According to HSE03, Ag3BiSe4 (space group P-43m) has a calculated band gap of 0.00 eV.
According to vdW-DF2, Ga2Al5Sb7 (space group R3m) (+2% biaxial strain in the (0001) plane) (remark: doubtful: the gap is so narrow that the bands may be crossed or inverted) has a calculated band gap of 0.14 eV.
According to PBEsol, Ti10ON (space group P-1) (uniaxial ε_[001] = +2%, ε⊥ = 0) has a calculated band gap of 0.00 eV.
According to HSE06, InGa3P2Sb2 (space group Cmm2) (ordered, space group Cmm2) has a calculated band gap of 0.57 eV.
According to HSE06, Sr10N4SeS3 (space group P1) ((010) plane strained biaxially by -2%) has a calculated band gap of 1.66 eV.
At the HSE06 level, CrPt2Al (space group P4/mmm) shows a calculated band gap of 0.00 eV.
At the PBEsol level, CdIn2SiO6 (space group R3) (+3% uniaxial strain along [0001]) shows a calculated band gap of 1.20 eV.
According to HSE06, Cd3Hg2S4Te (space group Imm2) has a calculated band gap of 0.74 eV.
At the HSE06+D3 level, BAsH5Br (space group Cmc2_1) shows a calculated band gap of 5.92 eV.
According to HSE06, InGa5P2As4 (space group Pm) ((001) plane strained biaxially by -1.2%) has a calculated band gap of 1.38 eV.
At the HSE12s+SOC level, HfNb3C2P2 (space group P3m1) (at the lattice parameters of TiNb3C2P2) shows a calculated band gap of 0.00 eV.
At the HISS level, ScFeC2 (space group Amm2) (+0.8% biaxial strain in the (001) plane) shows a calculated band gap of 0.00 eV.
According to WC, YAuSnS3 (space group Cmcm) (+0.75% biaxial strain in the (001) plane) has a calculated band gap of 0.85 eV.
According to PBEsol, Y3Sc3Al2N8 (space group R3m) (+0.75% uniaxial deformation along [1-100]) (remark: doubtful: the gap is so narrow that the bands may be crossed or inverted) has a calculated band gap of 0.05 eV.
According to HSE06, Hf4Ta4MnRu7 (space group P-43m) has a calculated band gap of 0.00 eV.
At the PBEsol+DMFT level, Cu3Au-type TiIr3 shows a calculated band gap of 0.00 eV.
At the GLLB-SC level, CdAl4As2P2S (space group Pm) (under biaxial strain of +1.5% in the (001) plane, other dimensions fixed) shows a calculated band gap of 2.68 eV.
At the vdW-DF-cx level, CdLaPd2 (space group R-3m) shows a calculated band gap of 0.00 eV.
According to TASK, ScPd2Ga4 (space group R-3m) has a calculated band gap of 0.00 eV.
At the HSE06+D3 level, C6H12N3OP (space group R3m) shows a calculated band gap of 5.44 eV.
At the HSE06 level, CsNiIrCl6 (space group P312) shows a calculated band gap of 3.64 eV.
According to r2SCAN, Ca2TiBiO6 (space group R3) (at the lattice parameters of Ca2SnBiO6) has a calculated band gap of 0.00 eV.
Experiment gives CdSnO3 (R-3) a band gap of 3.07 eV (ilmenite). According to SOGGA11, ilmenite cadmium metastannate (space group R-3) has a calculated band gap of 1.67 eV.
In experiments on unstrained PtS (P42/mmc), the optical gap is 0.8 eV (298 K). At the CAM-B3LYP level, PtS (space group P42/m) (-1% biaxial strain in the (100) plane) shows a calculated band gap of 4.10 eV.
Experimentally, unstrained Ag2ZnSiS4 (monoclinic, Pc) has a band gap of 3.28 eV (direct). According to HSE06, wurtz-kesterite Ag2ZnSiS4 (+3% uniaxial deformation along [010]) has a calculated band gap of 2.93 eV.
At the HSE06 level, Au4Ag4Cd (space group I4/mmm) shows a calculated band gap of 0.00 eV.
According to HSE06+D3(BJ), ScHI2 (space group R3m) has a calculated band gap of 2.74 eV.
According to HSE06, BaMgIn3 (space group I-4m2) (+1.5% uniaxial strain along [100], other dimensions held) has a calculated band gap of 0.00 eV.
According to HSE06, ZnSn2Se3 (space group I4/mmm) (at the lattice parameters of CdSn2Se3) has a calculated band gap of 0.00 eV.
According to HSE06+D3(BJ), Hf3TiS8 (space group R-3m) has a calculated band gap of 1.30 eV.
At the r2SCAN level, ordered Ca4Mg2.5Zn0.5 (space group Cmmm) (at p = 4 GPa) shows a calculated band gap of 0.00 eV.
At the r2SCAN level, Ta5AgIn4 (space group P4/mmm) (on the lattice of Hf5AgIn4) shows a calculated band gap of 0.00 eV.